First-principles data

As1 In6 N2 P2 Sb1 (space group P1, No. 1) by HSE06 (remark: doubtful: it includes the strain energy of another functional's geometry) -> E$_{mix}$ (ref. In$_{3}$NPAs and In$_{3}$NPSb, both Cm) 4.927 meV/atom